Computed values

A Cl atom (bonded to Hf; Cl-Hf 2.40 Å; one of 2 alike) of intact adsorbed HfCl4 on non-crystalline SiO2 carrying 4.1 Si-CH3 terminations per nm² of surface (θ = 0.69 nm⁻²) was studied in HSE06 ΔSCF on r2SCAN+rVV10 geometries (remark: not checked against measurements; one small patch, and a learned potential made the glass; at best metastable, as a reacted form is lower), where its core-level Cl 2p3/2 binding-energy shift (relative to Cl bonded to Hf in gaseous HfCl4) equals -2.95 eV.
A Cl atom (bonded to Si, and to Ru of the surface; one of 3 alike) of intact adsorbed SiCl4 on adsorbate-free Ru (0001) facet (θ = 0.99 nm⁻²) was studied in PBEsol ΔSCF on r2SCAN+rVV10 geometries (remark: not checked against measurements; at best metastable, as a reacted form is lower), where its core-level Cl 2p3/2 binding-energy shift (relative to Cl bonded to Si in gaseous SiCl4, after adding the adsorbate-free surface's work function) equals -0.99 eV.
Within HSE06 ΔSCF on r2SCAN+rVV10 geometries, a Cl atom (in Cl3Hf; bonded to Hf, and to Al of the surface) of reacted HfCl4 (split into Cl3Hf (on Al and O) and Cl (on Al)) on bare amorphous Al2O3 (coverage 0.90 per nm²) (remark: not checked against measurements; one small patch, and a learned potential made the glass; other products may be lower) is found to have a core-level Cl 2p3/2 binding-energy shift (relative to Cl bonded to Hf in gaseous HfCl4) of 0.04 eV.